Computed values

## AsPO4 (space group Pnma), scheme: MBD-FI, parts: layers
HSE06+TS (on r²SCAN+rVV10's structures) results
exfoliation energy per unit area (HSE06+TS-vdW): 50.4 meV/Å²

## Hf-Bi compound HfBi (space group P4/nmm), scheme: MBD-FI, parts: layers
HSE06+TS (on r²SCAN+rVV10's structures) results
exfoliation energy per unit area (HSE06+TS-vdW): 56.0 meV/Å²

## zirconium tungstate (space group P-3m1), scheme: MBD-FI, parts: layers
HSE06+TS results
exfoliation energy per unit area (HSE06+TS-vdW): 41.2 meV/Å²

## PS (space group Pbcn), scheme: MBD-FI, parts: layers
HSE06+TS (on r²SCAN+D4's structures, with its gain from restacking) results
exfoliation energy per unit area (HSE06+TS-vdW): 15.9 meV/Å²

## palladium iodate (space group Pbca), scheme: MBD-FI, parts: layers
HSE06+TS (on r²SCAN+rVV10's structures) results
exfoliation energy per unit area (HSE06+TS-vdW): 38.8 meV/Å²

## Mg2Al2Se5 (magnesium aluminum selenide) (space group P-3m1), scheme: MBD-FI, parts: layers
HSE06+TS (on r²SCAN+rVV10's structures) results
exfoliation energy per unit area (HSE06+TS-vdW): 20.3 meV/Å²

## beta-cadmium hydroxide, scheme: MBD-FI, parts: layers
HSE06+TS (on r²SCAN+rVV10's structures) results
exfoliation energy per unit area (HSE06+TS-vdW): 36.7 meV/Å²

## nickel silicate hydroxide (space group P31m), scheme: MBD-FI, parts: layers
HSE06+TS (on r²SCAN+U+rVV10's structures) results
exfoliation energy per unit area (HSE06+TS-vdW): 47.5 meV/Å²

## HgPb2O2I2 (space group C2/m), scheme: MBD-FI, parts: layers
HSE06+TS (on r²SCAN+rVV10's structures) results
exfoliation energy per unit area (HSE06+TS-vdW): 21.1 meV/Å²

## Nb2Te (niobium telluride) (space group P4/nmm), scheme: MBD-FI, parts: layers
HSE06+TS (on r²SCAN+D4's structures) results
exfoliation energy per unit area (HSE06+TS-vdW): 62.5 meV/Å²

## Ta3SiTe6 (space group Pnma), scheme: MBD-FI, parts: layers
HSE06+TS (on r²SCAN+rVV10's structures) results
exfoliation energy per unit area (HSE06+TS-vdW): 30.2 meV/Å²

## Ga2CrTe4 (space group P-3m1), scheme: MBD-FI, parts: layers
HSE06+TS (on r²SCAN+rVV10's structures) results
exfoliation energy per unit area (HSE06+TS-vdW): 18.7 meV/Å²

## Ta3Te2 (space group I4/mmm), scheme: MBD-FI, parts: layers
HSE06+TS (on r²SCAN+D4's structures) results
exfoliation energy per unit area (HSE06+TS-vdW): 51.63 meV/Å²

## InAsSe (space group Pnma), scheme: MBD-FI, parts: layers
HSE06+TS results
exfoliation energy per unit area (HSE06+TS-vdW): 22.1 meV/Å²

## SnH3CPO3 (space group P2_1/c), scheme: MBD-FI, parts: layers
HSE06+TS (on r²SCAN+rVV10's structures) results
exfoliation energy per unit area (HSE06+TS-vdW): 15.6 meV/Å²

## hafnium triselenide (space group P2_1/m), scheme: MBD-FI, parts: layers
HSE06+TS (on r²SCAN+rVV10's structures) results
exfoliation energy per unit area (HSE06+TS-vdW): 24.7 meV/Å²

## AgP15 (silver phosphide) (space group P-1), scheme: MBD-FI, parts: layers
HSE06+TS (on r²SCAN+rVV10's structures) results
exfoliation energy per unit area (HSE06+TS-vdW): 25.7 meV/Å²

## ZrGeTe4 (space group Cmc21), scheme: MBD-FI, parts: layers
HSE06+TS (on r²SCAN+rVV10's structures) results
exfoliation energy per unit area (HSE06+TS-vdW): 26.5 meV/Å²

## Pb2Bi2Po2S3 (space group P-3m1), scheme: MBD-FI, parts: layers
HSE06+TS (on r²SCAN+rVV10's structures) results
exfoliation energy per unit area (HSE06+TS-vdW): 21.6 meV/Å²

## ZnMoTeO6 (space group P21212), scheme: MBD-FI, parts: layers
HSE06+TS (on r²SCAN+D4's structures) results
exfoliation energy per unit area (HSE06+TS-vdW): 31.0 meV/Å²

## PbSnO2 (space group Pmmn), scheme: MBD-FI, parts: layers
HSE06+TS (on r²SCAN+rVV10's structures) results
exfoliation energy per unit area (HSE06+TS-vdW): 23.7 meV/Å²

## lead(II) sulfide (space group Cmcm), scheme: MBD-FI, parts: layers
HSE06+TS (on r²SCAN+rVV10's structures) results
exfoliation energy per unit area (HSE06+TS-vdW): 25.4 meV/Å²

## arsenic dioxide (space group Pnma), scheme: MBD-FI, parts: layers
HSE06+TS (on r²SCAN+D4's structures) results
exfoliation energy per unit area (HSE06+TS-vdW): 49.7 meV/Å²

## IrNb9Se20 (iridium niobium selenide) (space group P-1), scheme: MBD-FI, parts: layers
HSE06+TS (on r²SCAN+rVV10's structures) results
exfoliation energy per unit area (HSE06+TS-vdW): 32.2 meV/Å²

## Sb2Se2S (space group R-3m), scheme: MBD-FI, parts: layers
HSE06+TS (on r²SCAN+D4's structures) results
exfoliation energy per unit area (HSE06+TS-vdW): 15.6 meV/Å²

## Bi4As2Se3 (space group P-3m1), scheme: MBD-FI, parts: layers
HSE06+TS (on r²SCAN+D4's structures) results
exfoliation energy per unit area (HSE06+TS-vdW): 16.7 meV/Å²